β-Ga2O3, Au(Ga) defect, Ga site type: 6 × O at mean 2.00 Å, spin polarization 0 μB at q = 0 and 1 μB at q = -1 by DD-r²SCAN (remark: such values missed their lab check) -> photon energy of vertical emission on electron capture at charge 0, if radiative 0.31 eV, vertical excitation energy from the defect level to the CBM, initial charge state -1 3.20 eV
zinc-blende GaAs (F-43m), B on Ga's site next to a vacancy of Ga, charge -1, spin 1, about Cs symmetry, nucleus: B with 4 As at 2.12 to 2.16 Å, part of the defect, 2.12 Å from the atom with the most spin by r²SCAN on HSE06 geometries (remark: in a test radical the isotropic part was over 25% off the all-electron value) -> ¹¹B isotropic HFCC -2.70 MHz, axial part b of the boron-11 hyperfine tensor (where A∥ = a + 2b) 0.57 MHz
amorphous indium gallium zinc oxide with an atomic ratio of In:Ga:Zn = 3:1:1, Zn atom (bonded to 4 O; to 5 O without the defect; 2.43 Å from the defect) at an O vacancy with one H 3.9 Å away (charge +1; as H on metal; the missing O was bonded to 1 In and 3 Zn; the metals nearest to the vacant site are Zn at 2.0 Å, Zn at 2.1 Å, Zn at 2.4 Å, In at 2.5 Å and In at 3.0 Å) by r2SCAN meta-GGA (remark: such values missed their lab check; a learned potential made the glass) -> ⁶⁷Zn quadrupolar coupling constant C_Q -19.6 MHz, η (EFG) 0.80
GaN, Cd(Ga)–Cd(Ga), total magnetic moment 2 μB for q = 0 and 1 μB for q = -1 by HSE06 hybrid DFT (remark: such energies were too low in their lab check) -> photon energy of vertical emission on electron capture at charge 0, if radiative 2.51 eV, vertical absorption energy for exciting a valence band electron to the defect at charge 0 0.70 eV
bare RuO2(110), ordered monolayer of the phosphonic acid C4H11O3P (R-PO(OH)2 → RPO3H* + H*, R = butyl, H* on a surface anion), 5.1 molecules per nm², 2 per cell by r²SCAN+rVV10 on rev-vdW-DF2 geometries (remark: not checked against measurements; r2SCAN+rVV10's magnetism here may be an artefact; not every molecule is bonded to the surface; a proton has passed between the heads, so the equation gives their average form; without spin, though the layer may be magnetic) -> average reaction energy per adsorbate (uncoated surface and gas as reference, negative = favourable) -2.90 eV
reaction C2H4* → 2 CH2* on Si-terminated PtSi(011) (axes b < a < c) precovered with 15.8 Si per nm², surface cell area 1.58 nm² by r²SCAN+rVV10//rev-vdW-DF2 (remark: the same calculation in rev-vdW-DF2 missed its lab check on clean surfaces' barriers; the barrier may be too high, as the path starts above the reactants' lowest state; the surface itself rearranges; the search may have missed a lower arrangement of the layer) -> transition-state energy relative to the separately adsorbed products 2.63 eV, E_TS relative to the gas-phase reactant 0.58 eV, change in transition-state energy from the clean surface, with both energies relative to the gas 0.33 eV
HfSSe on ZrS2 with the Se plane at the interface (Se-Hf-S upward), midway between AbC AbC and AbC BcA stacking, stacking order: bottom → top, anions: uppercase, in-plane lattices: strained to match by HSE06-D3(BJ) on r²SCAN+rVV10 geometries (remark: not checked against measurements) -> electrostatic potential difference (vacuum above minus vacuum below) 60.7 mV
reaction Hf(NH2)CpCl3* + H* → Hf(NH2)CpCl2* + HCl* on Hf/N-terminated HfN(100) by harmonic transition-state theory on RPBE//rev-vdW-DF2 (remark: a reactant or product has no intact minimum) -> common logarithm of the rate constant of the forward reaction in s⁻¹ per site, at 200 °C and unit coverages -26.5, common logarithm of the rate constant of the forward reaction in s⁻¹ per site, at 300 °C and unit coverages -19.6, common logarithm of the rate constant of the forward reaction in s⁻¹ per site, at 400 °C and unit coverages -14.8